{"formula": "NbPd2", "sg": "No. 71", "xc": "MS-PBEl", "remark": "doubtful: it includes the strain energy of another functional's geometry", "E_f [eV/atom]": -0.48}